Q: What does hybrid DFT (HSE06) give for C2H12F6N2O6P2U2 (P-1)?
A: The calculated electronic band gap is 3.38 eV.

Q: What does DFT (r2SCAN) give for MgHf2Zn6 (P6/mmm)?
A: The calculated electronic band gap is 0.00 eV.

Task: estimate the hybrid DFT (HSE06) result for Au7Zn2Al (P3m1).
Answer: calculated electronic band gap 0.00 eV

Q: What does hybrid DFT (HSE06) give for MnP2O7 (P-1)?
A: The calculated electronic band gap is 3.60 eV.

Task: estimate the hybrid DFT (HSE06) result for pyrochlore Lu2Mn2O7.
Answer: calculated electronic band gap 2.73 eV

Task: estimate the hybrid DFT (HSE06) result for Gd2MgCoO6 (R-3).
Answer: calculated electronic band gap 2.75 eV

Q: What does hybrid DFT (HSE06) give for Gd7LuO12 (I2_12_12_1)?
A: The calculated electronic band gap is 5.20 eV.

Task: estimate the hybrid DFT (HSE06) result for C20H14S2 (P-1).
Answer: calculated electronic band gap 3.04 eV

Task: estimate the DFT (r2SCAN) result for HfTiSbP (P-3m1).
Answer: calculated electronic band gap 0.00 eV

Task: estimate the hybrid DFT (HSE06) result for Na4U3OsN8 (R-3m).
Answer: calculated electronic band gap 0.84 eV

Q: What does hybrid DFT (HSE06) give for Mn3Ti3Te2O16 (Cm)?
A: The calculated electronic band gap is 1.71 eV.

Q: What does DFT (r2SCAN) give for TaVWMo3 (P2_1/m)?
A: The calculated electronic band gap is 0.00 eV.